Calculated properties

Crystal & System & Theory & Remark & d(B–O) between the attacked and leaving atoms [Å] & Internuclear distance r between the attacked boron and the chlorine of the attacking molecule [Å] & Distance of the transferred hydrogen atom from the molecule's chlorine atom [Å] & Leaving O–transferred H separation [Å] \\
\hline
borosilicate glass with four B to 15 Si (modelled as Si30B8O72) & reaction B-O + HCl → B-Cl + H-O of one molecule with one B-O bond, at one 1.37 Å bond picked for a low product, with the attacked B bonded to 3 O, and the leaving O to 2 B at an angle of 130° to the bond, with the molecule beside it, before it reacts & r²SCAN+rVV10 & the glass is a bond-switching model & 1.37 & 4.03 & 1.29 & 5.23 \\